Formula  Symmetry  Functional  Remark  Energy of mixing from Ag6InSn and Au6InSn in the P4/mmm structure [meV/atom]
Ag7 Au5 In2 Sn2  I-42m, no. 121  r²SCAN+D3(BJ)  doubtful: it includes the strain energy of another functional's geometry  -43.08